DFT results

| compound | space group | functional | frequency of the lowest Γ-point optical mode (negative values denote imaginary frequencies) [cm⁻¹] |
|---|---|---|---|
| Co4Ni | C2/m | MACE-MPA-0 (machine-learned potential) | 147.1 |
| Ca2CuGe2 | C2/m | r2SCAN | 66.61 |
| La2Pd6In | P-3m1 | PBEsol | 74.75 |
| NiCu4 | I4/mmm | EAM (force field) | 100.8 |
| Mn3Rh2Pt | P-3m1 | PBEsol | 74.25 |
| Ti5MoRu4 | P4/mmm | PBEsol | 64.69 |
| MoNi2 | I4/mmm | vdW-DF3-opt1 | 167.8 |
| MgNi2In4 | R-3m | MACE-MPA-0 (machine-learned potential) | 57.08 |